Simulation summary

crystal & functional & remark & result \\
\hline
non-crystalline silicon-carbon-nitrogen (77 at.% Si, 5 at.% C and 18 at.% N, mass density 2.630 g cm⁻³) & r²SCAN+rVV10 & a learned potential made the glass; this method failed its lab check; its conductivities tend to be low & Allen-Feldman thermal conductivity (600 K) 0.923 W/(m K) \\
non-crystalline S0.44Se0.36Ga0.2 & r²SCAN+rVV10 & a learned potential made the glass; this method failed its lab check; its conductivities tend to be low & Allen-Feldman thermal conductivity (600 K) 0.166 W/(m K) \\
non-crystalline Si0.39Bi0.33Pb0.28O1.56 & r²SCAN+rVV10 & a learned potential made the glass; this method failed its lab check; its conductivities tend to be low & Allen-Feldman thermal conductivity (100 K) 0.246 W/(m K); Allen-Feldman thermal conductivity (150 K) 0.311 W/(m K); Allen-Feldman thermal conductivity (200 K) 0.355 W/(m K); Allen-Feldman thermal conductivity (250 K) 0.387 W/(m K); Allen-Feldman thermal conductivity (400 K) 0.442 W/(m K); Allen-Feldman thermal conductivity (500 K) 0.461 W/(m K) \\
non-crystalline indium zinc tin oxide (Zn/(In+Zn+Sn) = 0.36, Sn/(In+Zn+Sn) = 0.12) & r²SCAN+rVV10 & a learned potential made the glass; this method failed its lab check; its conductivities tend to be low & Allen-Feldman thermal conductivity (600 K) 0.894 W/(m K) \\
amorphous Hf75Si25 oxynitride with 50% N & r²SCAN+rVV10 & a learned potential made the glass; this method failed its lab check; its conductivities tend to be low & Allen-Feldman thermal conductivity (600 K) 0.869 W/(m K) \\
amorphous Hf57Si35Sr8 oxide & r²SCAN+rVV10 & a learned potential made the glass; this method failed its lab check; its conductivities tend to be low & Allen-Feldman thermal conductivity (100 K) 0.335 W/(m K); Allen-Feldman thermal conductivity (150 K) 0.451 W/(m K); Allen-Feldman thermal conductivity (200 K) 0.537 W/(m K); Allen-Feldman thermal conductivity (250 K) 0.600 W/(m K); Allen-Feldman thermal conductivity (400 K) 0.710 W/(m K); Allen-Feldman thermal conductivity (500 K) 0.747 W/(m K) \\
amorphous Ta71Si24Al5 oxide & r²SCAN+rVV10 & a learned potential made the glass; this method failed its lab check; its conductivities tend to be low & Allen-Feldman thermal conductivity (100 K) 0.309 W/(m K); Allen-Feldman thermal conductivity (150 K) 0.412 W/(m K); Allen-Feldman thermal conductivity (200 K) 0.486 W/(m K); Allen-Feldman thermal conductivity (250 K) 0.541 W/(m K); Allen-Feldman thermal conductivity (400 K) 0.644 W/(m K); Allen-Feldman thermal conductivity (500 K) 0.681 W/(m K) \\
non-crystalline CH (atomic ratio C:H = 78:22, mass density 2.661 g cm⁻³) & r²SCAN+rVV10 & a learned potential made the glass; the glass is under strong stress; this method failed its lab check; its conductivities tend to be low & Allen-Feldman thermal conductivity (100 K) 0.429 W/(m K); Allen-Feldman thermal conductivity (150 K) 0.812 W/(m K); Allen-Feldman thermal conductivity (200 K) 1.20 W/(m K); Allen-Feldman thermal conductivity (250 K) 1.56 W/(m K); Allen-Feldman thermal conductivity (400 K) 2.35 W/(m K); Allen-Feldman thermal conductivity (500 K) 2.68 W/(m K) \\
amorphous Si oxynitride with 83% N & r²SCAN+rVV10 & a learned potential made the glass; this method failed its lab check; its conductivities tend to be low & Allen-Feldman thermal conductivity (600 K) 1.72 W/(m K) \\
non-crystalline Si0.7Ge0.3Ox & r²SCAN+rVV10 & a learned potential made the glass; the cells have voids; this method failed its lab check; its conductivities tend to be low & Allen-Feldman thermal conductivity (600 K) 0.911 W/(m K) \\
amorphous Hf60Al19Zr16Ti5 oxide & r²SCAN+rVV10 & a learned potential made the glass; this method failed its lab check; its conductivities tend to be low & Allen-Feldman thermal conductivity (600 K) 1.03 W/(m K) \\
non-crystalline hafnium zirconium oxynitride (Hf0.65Zr0.35O1.021N0.653) & r²SCAN+rVV10 & a learned potential made the glass; this method failed its lab check; its conductivities tend to be low & Allen-Feldman thermal conductivity (600 K) 0.994 W/(m K) \\
amorphous Hf60Y22Al18 oxynitride with 20% N & r²SCAN+rVV10 & a learned potential made the glass; this method failed its lab check; its conductivities tend to be low & Allen-Feldman thermal conductivity (600 K) 0.936 W/(m K) \\
amorphous Ge21Sb10Se60Te9 & r²SCAN+rVV10 & a learned potential made the glass; this method failed its lab check; its conductivities tend to be low & Allen-Feldman thermal conductivity (100 K) 0.122 W/(m K); Allen-Feldman thermal conductivity (150 K) 0.129 W/(m K); Allen-Feldman thermal conductivity (200 K) 0.132 W/(m K); Allen-Feldman thermal conductivity (250 K) 0.134 W/(m K); Allen-Feldman thermal conductivity (400 K) 0.135 W/(m K); Allen-Feldman thermal conductivity (500 K) 0.136 W/(m K) \\
non-crystalline Hf0.51Ba0.28Ti0.21O1.72 & r²SCAN+rVV10 & a learned potential made the glass; this method failed its lab check; its conductivities tend to be low & Allen-Feldman thermal conductivity (600 K) 0.719 W/(m K) \\
amorphous ZnO–SnO$_{2}$–WO$_{3}$ (53 mol% ZnO, 34 mol% SnO$_{2}$, 13 mol% WO$_{3}$) & r²SCAN+rVV10 & a learned potential made the glass; this method failed its lab check; its conductivities tend to be low & Allen-Feldman thermal conductivity (100 K) 0.408 W/(m K); Allen-Feldman thermal conductivity (150 K) 0.532 W/(m K); Allen-Feldman thermal conductivity (200 K) 0.615 W/(m K); Allen-Feldman thermal conductivity (250 K) 0.672 W/(m K); Allen-Feldman thermal conductivity (400 K) 0.761 W/(m K); Allen-Feldman thermal conductivity (500 K) 0.787 W/(m K) \\